HSE predicts that Y2Sc2Ga2O (yttrium scandium gallium oxide) (space group #139) has a theoretical band gap of 0.00 eV.
Boltzmann equation in r²SCAN predicts that 2H-GaP has a share of the lattice thermal conductivity that is tunnelling between modes at 300 K by the Boltzmann equation in r2SCAN of 0.04 %, a ratio of the best direction's lattice thermal conductivity to the worst's at 300 K by the Boltzmann equation in r2SCAN of 1.07, a lattice thermal conductivity in its worst direction at 300 K by the Boltzmann equation in r2SCAN of 103.23 W/(m K), a mean width of the phonons, as a share of their frequency, at 300 K by the Boltzmann equation in r2SCAN of 0.58 %, a mean lattice thermal conductivity at 300 K by the Boltzmann equation in r2SCAN of 108.38 W/(m K) and a mean lattice thermal conductivity in r2SCAN at 300 K in grains of 20 nm of 7.74 W/(m K). Measurements on GaP (F-43m) find a thermal conductivity of 1.09 W/(cm K) (290 K, transient method).